Relaxed structures from a DFT study of interstitial Al at the perfect screw dislocation in Si (Fd-3m)

They can include metastable forms and reference structures, such as a clean host or a free molecule. Learned potentials proposed many of the starting structures, and made any amorphous part.

The defect in the dipole's cell (AlSi576, charge +1), relaxed in r2SCAN:
577
Lattice="20.3435 -18.8596 1.9249 19.8426 18.8596 -1.9245 0 0 15.3992" pbc="T T T"
Si 28.89 9.824 -0.976
Si 26.65 9.098 -0.765
Si 13.285 8.962 -0.676
Si 24.43 5.943 -0.555
Si 13.28 6.605 -0.619
Si 22.196 9.844 -0.552
Si 24.412 13.013 -0.599
Si 17.765 5.874 -0.462
Si 19.982 6.682 -0.461
Si 19.975 9.039 -0.498
Si 15.504 9.769 -0.544
Si 15.504 12.128 -0.503
Si 22.191 12.203 -0.491
Si 17.721 12.933 -0.436
Si 17.793 3.521 -0.323
Si 17.697 15.288 -0.299
Si 19.908 16.105 -0.285
Si 15.741 0.362 -0.022
Si 22.247 0.421 -0.042
Si 39.06 0.386 0.025
Si 19.84 18.456 -0.026
Si 13.574 -0.452 0.052
Si 5.597 0.441 0.084
Si 28.722 0.582 0.106
Si 24.627 -3.512 0.402
Si 13.506 -2.81 0.36
Si 5.484 2.784 0.36
Si 34.523 3.476 0.382
Si 26.842 -2.702 0.541
Si 32.302 2.654 0.496
Si 11.32 -3.699 0.641
Si 7.717 3.505 0.611
Si 11.308 -6.017 0.711
Si 7.71 5.879 0.708
Si 30.017 6.685 0.814
Si 29.143 -9.049 0.929
Si 29.144 -6.688 0.854
Si 30.023 9.042 0.899
Si 9.055 -6.679 1.031
Si 9.926 9.01 0.982
Si 27.741 3.718 1.126
Si 27.758 6.035 1.105
Si 9.925 6.646 1.057
Si 31.363 -5.933 1.204
Si 12.161 9.753 1.208
Si 25.533 9.886 1.2
Si 31.353 -3.568 1.293
Si 14.412 5.84 1.349
Si 25.539 12.239 1.28
Si 6.764 -2.664 1.372
Si 12.205 2.676 1.352
Si 16.633 6.644 1.439
Si 23.316 6.719 1.383
Si 16.628 9 1.394
Si 23.316 9.076 1.359
Si 18.848 9.805 1.429
Si 14.378 12.91 1.412
Si 4.544 -3.485 1.489
Si 25.567 2.816 1.486
Si 14.427 3.483 1.493
Si 21.1 5.909 1.473
Si 18.84 12.161 1.479
Si 21.058 12.967 1.46
Si 33.574 -2.809 1.559
Si 10.287 -0.548 1.601
Si 18.915 2.737 1.638
Si 21.123 3.553 1.607
Si 21.028 15.321 1.607
Si 25.487 0.462 1.828
Si 33.468 -0.467 1.879
Si 23.332 -0.377 1.922
Si 2.19 0.416 1.915
Si 12.406 0.354 1.885
Si 18.992 0.389 1.924
Si 35.693 0.356 1.942
Si 16.786 -0.43 1.967
Si 6.678 -0.341 2.028
Si 19.16 -16.122 2.182
Si 21.37 -15.306 2.203
Si 21.278 -3.539 2.216
Si 16.835 -2.783 2.191
Si 21.347 -12.952 2.332
Si 19.089 -6.699 2.339
Si 14.622 -3.586 2.29
Si 23.488 -2.719 2.265
Si 35.658 2.705 2.255
Si 4.359 3.573 2.287
Si 16.883 -12.217 2.367
Si 23.565 -12.151 2.41
Si 16.876 -9.859 2.419
Si 23.563 -9.794 2.444
Si 19.098 -9.055 2.38
Si 14.634 -5.94 2.417
Si 21.308 -5.893 2.354
Si 14.659 -13.02 2.452
Si 25.783 -6.638 2.521
Si 10.156 -2.77 2.508
Si 28.763 0.63 2.53
Si 31.159 3.504 2.519
Si 12.416 -9.082 2.61
Si 25.782 -8.992 2.584
Si 12.418 -6.735 2.623
Si 28.015 -3.515 2.578
Si 28.017 -5.879 2.711
Si 8.813 2.865 2.657
Si 31.157 5.868 2.665
Si 8.711 0.559 2.932
Si 28.896 9.841 2.879
Si 7.935 -5.86 3.023
Si 28.895 2.919 2.957
Si 11.059 5.845 3.048
Si 32.508 -6.754 3.134
Si 7.947 -3.493 3.149
Si 26.637 6.788 3.066
Si 26.651 9.125 3.095
Si 30.21 -2.78 3.196
Si 11.061 3.479 3.185
Si 13.285 6.626 3.234
Si 13.282 8.986 3.174
Si 24.439 5.95 3.3
Si 15.505 9.777 3.305
Si 22.191 9.843 3.302
Si 15.5 12.134 3.344
Si 24.408 13.003 3.256
Si 24.456 3.591 3.417
Si 17.756 5.869 3.387
Si 19.974 6.68 3.389
Si 19.97 9.036 3.352
Si 22.187 12.199 3.359
Si 17.718 12.939 3.413
Si 34.707 -3.592 3.473
Si 3.395 -2.721 3.478
Si 15.564 2.697 3.475
Si 22.251 2.776 3.55
Si 17.779 3.514 3.523
Si 36.918 -2.785 3.568
Si 17.692 15.295 3.551
Si 19.904 16.108 3.568
Si 26.829 -0.319 3.654
Si 3.242 -0.38 3.823
Si 36.851 -0.433 3.822
Si 15.606 0.357 3.835
Si 19.832 18.457 3.838
Si 13.381 -0.458 3.933
Si 30.244 -0.502 3.855
Si 20.131 -0.397 3.877
Si 32.421 0.347 3.915
Si 5.407 0.435 3.899
Si 22.332 0.429 3.853
Si 39.065 0.384 3.855
Si 22.491 -16.094 4.104
Si 18.032 -15.344 4.135
Si 17.959 -3.565 4.13
Si 20.172 -2.749 4.113
Si 13.492 -2.801 4.208
Si 5.472 2.793 4.211
Si 34.528 3.491 4.233
Si 18.008 -12.986 4.271
Si 24.687 -12.933 4.337
Si 20.228 -12.179 4.266
Si 20.222 -9.82 4.308
Si 15.759 -6.72 4.329
Si 22.442 -6.655 4.303
Si 17.978 -5.92 4.258
Si 24.647 -3.48 4.251
Si 32.307 2.69 4.349
Si 13.545 -12.23 4.418
Si 15.762 -9.077 4.359
Si 22.445 -9.016 4.353
Si 24.667 -5.847 4.403
Si 26.868 -2.647 4.362
Si 26.91 -12.154 4.511
Si 13.543 -9.877 4.489
Si 26.911 -9.798 4.525
Si 11.268 -5.893 4.546
Si 11.26 -3.52 4.455
Si 7.657 3.682 4.497
Si 7.67 6.001 4.573
Si 29.145 -6.686 4.704
Si 30.035 6.68 4.655
Si 30.03 9.037 4.744
Si 29.14 -9.047 4.776
Si 9.931 9.022 4.83
Si 9.053 -6.658 4.89
Si 27.781 3.698 4.937
Si 27.782 6.019 4.929
Si 9.922 6.663 4.9
Si 31.388 -5.997 5.032
Si 31.402 -3.661 5.085
Si 12.161 9.772 5.069
Si 25.532 9.873 5.068
Si 25.531 12.227 5.145
Si 6.772 -2.695 5.195
Si 12.213 2.646 5.229
Si 14.409 5.827 5.197
Si 23.313 6.715 5.234
Si 16.627 8.998 5.242
Si 23.313 9.071 5.211
Si 4.55 -3.501 5.335
Si 25.614 2.841 5.339
Si 14.432 3.466 5.347
Si 21.096 5.91 5.321
Si 16.63 6.639 5.289
Si 18.848 9.806 5.278
Si 18.843 12.163 5.326
Si 14.382 12.91 5.267
Si 21.062 12.973 5.31
Si 33.59 -2.81 5.408
Si 21.118 3.556 5.449
Si 8.69 0.53 5.452
Si 18.908 2.738 5.48
Si 21.038 15.329 5.453
Si 25.817 0.495 5.642
Si 6.571 -0.373 5.732
Si 18.977 0.388 5.735
Si 33.579 -0.461 5.759
Si 16.785 -0.433 5.76
Si 23.545 -0.357 5.786
Si 2.196 0.414 5.807
Si 35.767 0.357 5.799
Si 12.299 0.322 5.878
Al 29.066 0.445 5.924
Si 19.157 -16.125 6.028
Si 21.371 -15.316 6.049
Si 16.828 -2.782 6.028
Si 14.618 -3.589 6.133
Si 21.305 -3.52 6.07
Si 23.532 -2.707 6.129
Si 35.657 2.704 6.107
Si 4.356 3.571 6.141
Si 21.351 -12.96 6.18
Si 16.886 -12.208 6.219
Si 19.103 -9.047 6.232
Si 19.099 -6.688 6.192
Si 21.321 -5.881 6.206
Si 14.664 -13.01 6.307
Si 23.571 -12.158 6.259
Si 16.88 -9.85 6.27
Si 23.564 -9.802 6.292
Si 14.636 -5.942 6.257
Si 12.416 -9.074 6.431
Si 25.793 -9.023 6.428
Si 12.413 -6.72 6.423
Si 25.785 -6.66 6.369
Si 28.004 -3.506 6.428
Si 8.821 2.752 6.363
Si 31.154 3.484 6.36
Si 10.163 -2.883 6.502
Si 31.151 5.854 6.519
Si 28.011 -5.88 6.564
Si 28.907 2.768 6.711
Si 28.893 9.816 6.726
Si 10.265 -0.578 6.782
Si 7.918 -5.861 6.884
Si 11.042 5.842 6.89
Si 26.657 6.721 6.918
Si 26.66 9.073 6.949
Si 32.505 -6.731 7.011
Si 7.915 -3.496 7.029
Si 30.263 -2.998 6.99
Si 11.029 3.474 7.006
Si 13.285 8.962 7.015
Si 24.44 5.93 7.143
Si 13.279 6.607 7.075
Si 24.41 13.013 7.114
Si 17.762 5.876 7.237
Si 19.979 6.685 7.24
Si 19.972 9.041 7.203
Si 15.504 9.769 7.153
Si 22.193 9.846 7.154
Si 15.505 12.126 7.192
Si 22.188 12.205 7.212
Si 34.709 -3.595 7.329
Si 3.412 -2.718 7.322
Si 15.58 2.704 7.331
Si 24.449 3.573 7.264
Si 17.721 12.933 7.261
Si 36.919 -2.784 7.425
Si 22.238 2.77 7.387
Si 17.789 3.523 7.374
Si 17.701 15.288 7.399
Si 19.911 16.105 7.413
Si 30.504 -0.766 7.517
Si 22.314 0.419 7.638
Si 13.569 -0.454 7.747
Si 3.37 -0.376 7.681
Si 20.099 -0.404 7.682
Si 36.864 -0.434 7.695
Si 15.733 0.363 7.67
Si 39.056 0.387 7.712
Si 19.846 18.456 7.66
Si 26.684 -0.451 7.767
Si 32.522 0.34 7.776
Si 5.595 0.44 7.78
Si 22.487 -16.092 7.961
Si 18.031 -15.343 7.985
Si 17.945 -3.563 7.973
Si 20.159 -2.753 7.954
Si 18.008 -12.988 8.119
Si 20.227 -12.184 8.111
Si 17.968 -5.919 8.106
Si 24.626 -3.538 8.121
Si 13.503 -2.812 8.057
Si 5.484 2.783 8.059
Si 34.512 3.479 8.087
Si 24.689 -12.933 8.196
Si 20.219 -9.829 8.156
Si 15.755 -9.077 8.209
Si 22.44 -9.03 8.202
Si 15.748 -6.721 8.179
Si 22.43 -6.675 8.155
Si 32.279 2.675 8.209
Si 13.535 -12.222 8.269
Si 13.527 -9.859 8.335
Si 24.655 -5.891 8.257
Si 11.318 -3.701 8.34
Si 26.857 -2.771 8.289
Si 7.717 3.503 8.31
Si 26.904 -12.136 8.409
Si 26.908 -9.786 8.404
Si 11.307 -6.02 8.411
Si 7.71 5.877 8.407
Si 30.017 6.641 8.508
Si 29.145 -9.046 8.628
Si 29.152 -6.683 8.561
Si 30.016 9.008 8.597
Si 9.055 -6.685 8.733
Si 9.927 9.004 8.682
Si 28.747 -0.264 8.793
Si 27.785 3.499 8.773
Si 27.788 5.873 8.773
Si 9.925 6.642 8.755
Si 31.385 -5.968 8.925
Si 12.168 9.729 8.912
Si 25.543 9.856 8.912
Si 31.383 -3.613 9.037
Si 12.203 2.676 9.05
Si 14.409 5.842 9.047
Si 25.544 12.219 8.987
Si 6.762 -2.664 9.074
Si 16.631 6.643 9.138
Si 23.322 6.707 9.081
Si 16.626 9 9.094
Si 23.318 9.065 9.057
Si 18.845 9.806 9.129
Si 14.389 12.897 9.115
Si 4.542 -3.485 9.196
Si 25.566 2.755 9.179
Si 14.424 3.484 9.191
Si 21.102 5.905 9.169
Si 18.838 12.161 9.179
Si 21.055 12.969 9.162
Si 33.598 -2.815 9.269
Si 10.285 -0.55 9.302
Si 18.911 2.735 9.331
Si 21.121 3.549 9.299
Si 21.027 15.323 9.309
Si 16.78 -0.434 9.649
Si 23.327 -0.401 9.632
Si 2.194 0.417 9.607
Si 12.404 0.352 9.582
Si 18.987 0.385 9.596
Si 25.493 0.411 9.578
Si 33.598 -0.474 9.656
Si 6.674 -0.341 9.727
Si 35.781 0.362 9.672
Si 19.154 -16.121 9.879
Si 21.367 -15.307 9.901
Si 21.267 -3.55 9.916
Si 16.829 -2.787 9.884
Si 21.346 -12.952 10.031
Si 19.083 -6.705 10.039
Si 14.616 -3.592 9.987
Si 23.476 -2.742 9.974
Si 35.657 2.709 9.963
Si 4.359 3.572 9.985
Si 16.882 -12.219 10.068
Si 23.565 -12.152 10.109
Si 16.873 -9.861 10.119
Si 23.564 -9.795 10.144
Si 19.095 -9.06 10.08
Si 14.628 -5.948 10.115
Si 21.301 -5.903 10.054
Si 14.656 -13.018 10.154
Si 25.792 -6.639 10.23
Si 10.154 -2.774 10.207
Si 12.409 -9.1 10.309
Si 25.786 -8.994 10.286
Si 12.413 -6.749 10.321
Si 28.051 -3.516 10.327
Si 31.153 3.482 10.256
Si 28.035 -5.884 10.43
Si 8.812 2.864 10.357
Si 31.147 5.849 10.377
Si 8.709 0.558 10.632
Si 28.893 9.818 10.574
Si 7.934 -5.866 10.724
Si 28.896 2.869 10.723
Si 11.059 5.842 10.749
Si 32.527 -6.789 10.846
Si 7.946 -3.497 10.849
Si 26.673 6.67 10.76
Si 26.669 9.041 10.787
Si 30.262 -2.778 10.946
Si 11.061 3.476 10.885
Si 13.287 6.618 10.939
Si 13.285 8.976 10.883
Si 28.72 0.567 10.968
Si 24.443 5.918 10.992
Si 19.97 9.034 11.05
Si 15.507 9.771 11.008
Si 22.19 9.839 10.998
Si 15.504 12.127 11.05
Si 24.406 13.003 10.951
Si 24.454 3.561 11.112
Si 17.755 5.868 11.084
Si 19.974 6.677 11.086
Si 22.186 12.197 11.057
Si 17.72 12.936 11.117
Si 34.722 -3.608 11.182
Si 3.392 -2.716 11.18
Si 15.562 2.696 11.173
Si 22.238 2.763 11.239
Si 17.777 3.511 11.22
Si 36.932 -2.79 11.272
Si 17.696 15.291 11.258
Si 19.906 16.107 11.272
Si 3.238 -0.377 11.523
Si 26.652 -0.376 11.541
Si 36.921 -0.438 11.537
Si 15.606 0.354 11.527
Si 22.261 0.415 11.527
Si 13.381 -0.461 11.628
Si 20.08 -0.409 11.554
Si 5.405 0.435 11.599
Si 32.517 0.363 11.623
Si 39.112 0.386 11.56
Si 19.846 18.456 11.553
Si 22.492 -16.094 11.8
Si 18.032 -15.34 11.837
Si 17.942 -3.574 11.827
Si 20.151 -2.76 11.808
Si 13.489 -2.805 11.906
Si 5.471 2.793 11.91
Si 34.529 3.493 11.948
Si 18.008 -12.986 11.973
Si 24.686 -12.935 12.037
Si 20.228 -12.181 11.966
Si 20.218 -9.826 12.007
Si 15.75 -6.729 12.029
Si 22.43 -6.669 12.004
Si 17.968 -5.928 11.956
Si 24.621 -3.511 11.96
Si 30.431 -0.596 11.982
Si 13.537 -12.243 12.126
Si 15.754 -9.085 12.059
Si 22.44 -9.026 12.053
Si 24.653 -5.869 12.108
Si 26.84 -2.701 12.1
Si 32.308 2.69 12.088
Si 26.91 -12.158 12.211
Si 13.535 -9.889 12.191
Si 26.911 -9.805 12.227
Si 11.264 -5.905 12.245
Si 11.257 -3.529 12.153
Si 7.657 3.68 12.197
Si 7.67 5.998 12.274
Si 29.154 -6.704 12.416
Si 30.016 6.658 12.364
Si 30.019 9.02 12.445
Si 29.142 -9.06 12.478
Si 9.932 9.014 12.534
Si 9.049 -6.675 12.586
Si 9.923 6.657 12.602
Si 31.405 -6.04 12.74
Si 27.772 3.568 12.736
Si 27.784 5.924 12.679
Si 25.536 9.858 12.74
Si 31.413 -3.72 12.821
Si 12.162 9.762 12.779
Si 25.534 12.217 12.827
Si 6.771 -2.695 12.894
Si 12.214 2.645 12.929
Si 14.411 5.824 12.901
Si 23.316 6.707 12.924
Si 16.628 8.995 12.945
Si 23.315 9.064 12.902
Si 4.549 -3.5 13.034
Si 14.435 3.463 13.049
Si 21.097 5.906 13.016
Si 16.632 6.636 12.99
Si 18.849 9.803 12.979
Si 18.844 12.16 13.028
Si 14.383 12.907 12.97
Si 21.063 12.972 13.01
Si 33.595 -2.817 13.105
Si 25.558 2.791 13.054
Si 21.115 3.552 13.145
Si 8.69 0.529 13.153
Si 18.904 2.736 13.176
Si 21.039 15.328 13.155
Si 6.57 -0.373 13.433
Si 18.96 0.385 13.431
Si 25.56 0.448 13.415
Si 33.671 -0.459 13.453
Si 16.773 -0.436 13.458
Si 23.374 -0.382 13.478
Si 2.204 0.417 13.514
Si 35.836 0.36 13.498
Si 12.305 0.321 13.578
Si 19.165 -16.123 13.726
Si 21.376 -15.313 13.747
Si 16.822 -2.786 13.728
Si 14.612 -3.594 13.833
Si 21.273 -3.54 13.767
Si 23.484 -2.724 13.823
Si 35.678 2.703 13.808
Si 4.357 3.572 13.841
Si 21.353 -12.958 13.88
Si 16.885 -12.21 13.921
Si 19.097 -9.053 13.932
Si 19.086 -6.698 13.892
Si 21.305 -5.894 13.905
Si 14.664 -13.011 14.015
Si 23.572 -12.159 13.959
Si 16.876 -9.854 13.971
Si 23.563 -9.804 13.993
Si 14.63 -5.948 13.957
Si 12.407 -9.086 14.133
Si 25.79 -9.027 14.129
Si 12.407 -6.73 14.124
Si 25.782 -6.667 14.069
Si 28.004 -3.528 14.132
Si 8.821 2.751 14.064
Si 31.127 3.489 14.107
Si 10.165 -2.884 14.2
Si 31.137 5.858 14.229
Si 28.008 -5.891 14.263
Si 30.397 -0.62 14.428
Si 10.269 -0.579 14.479
Si 7.918 -5.865 14.578
Si 28.892 2.796 14.643
Si 11.043 5.84 14.592
Si 26.638 6.756 14.607
Si 32.509 -6.745 14.723
Si 7.916 -3.499 14.725
Si 30.25 -2.923 14.669
Si 11.03 3.473 14.708
Si 34.705 -3.598 15.029
Si 3.411 -2.714 15.02
Si 15.584 2.702 15.034
Si 24.433 3.59 14.969
Si 36.915 -2.785 15.128
Si 22.226 2.772 15.09
Si 32.405 0.313 15.33
Si 3.372 -0.374 15.387
Si 20.055 -0.404 15.396
Si 26.617 -0.383 15.385
Si 36.87 -0.437 15.412
Si 22.488 -16.09 15.662
Si 18.044 -15.337 15.685
Si 17.939 -3.566 15.675
Si 20.149 -2.754 15.657
Si 18.014 -12.984 15.82
Si 20.232 -12.18 15.812
Si 17.964 -5.921 15.807
Si 24.689 -12.933 15.897
Si 20.221 -9.825 15.855
Si 15.752 -9.079 15.91
Si 22.442 -9.024 15.901
Si 15.745 -6.723 15.88
Si 22.432 -6.668 15.852
Si 24.653 -5.87 15.949
Si 13.527 -12.224 15.975
Si 13.524 -9.86 16.038
Si 26.904 -12.136 16.109
Si 26.907 -9.787 16.104
